Computed values

compound & space group & functional & remark & result \\
\hline
Na2MoBr6 & R-3 & rVV10 & - & compression modulus 18 GPa \\
Eu2CdBi2 & Cmc21 & PBEsol & without LO-TO splitting & highest Γ-point phonon frequency 131 1/cm \\
Al1 V5 & Cmmm & r2SCAN & - & density of states N(E) averaged over approximately E$_F$ ± 0.2 eV 0.891 states/eV per atom; Drude plasma energy ħω_p averaged over directions 3.815 eV; ρ$_{0λ}$ averaged over transport directions 10.37 10⁻¹⁶ Ω m² \\
W2NbCN2 & Imm2 & HSE06 & - & V/N 11 Å3/atom \\